Compound & Symmetry & Case & Method & Remark & Result \\
\hline
ion-pair dissociation of gaseous VI into V⁺ and I⁻ by electron impact & - & - & r2SCAN-D4//ωB97X-D3(BJ) & not checked against measurements & 0 K thermochemical limit for the reaction 6.98 eV \\
bixbyite In2O3 & Ia-3 & Se on O's site, neutral, 1e20 defects/cm³ & HSE06 (partly with r2SCAN force constants) + T-matrix and Boltzmann transport & the same calculation in r2SCAN missed its lab check & average phonon-defect relaxation rate 1/τ at 0.5 THz, mass mismatch only 0.0044 ns⁻¹; average phonon-defect relaxation rate 1/τ at 1 THz, mass mismatch only 0.072 ns⁻¹; average phonon-defect relaxation rate 1/τ at 1.5 THz, mass mismatch only 0.39 ns⁻¹; average phonon-defect relaxation rate 1/τ at 2 THz, mass mismatch only 1.4 ns⁻¹; average phonon-defect relaxation rate 1/τ at 3 THz, mass mismatch only 6.1 ns⁻¹; average phonon-defect relaxation rate 1/τ at 4 THz, mass mismatch only 9.4 ns⁻¹ \\
isolated neutral F–K diatomic system & - & collision treated classically, repulsive wall only, lowest state found, as a function of relative translational energy & scalar-relativistic ωB97M-V & not checked against measurements & momentum transfer cross-section σ$_{mt}$ at a collision energy of 100 eV 2.22 Å²; momentum transfer cross-section σ$_{mt}$ at a collision energy of 300 eV 1.28 Å²; momentum transfer cross-section σ$_{mt}$ at a collision energy of 1000 eV 0.595 Å²; momentum transfer cross-section σ$_{mt}$ at a collision energy of 3000 eV 0.237 Å² \\
gallium oxide & No. 12 & glide by [010] on the (100) slip plane, interplanar spacing at the slip plane 1.82 Å, lattice parameters b < c < a & DFT (r2SCAN) & not checked against measurements & unstable stacking fault energy γ$_{usf}$ with relaxation only normal to the slip plane 1451 mJ/m²; u$_{max}$/u$_{slip}$ on the γ-line, with relaxation only perpendicular to the slip plane 0.5; τ$_{max}$ (relaxed only along the normal) 20.65 GPa \\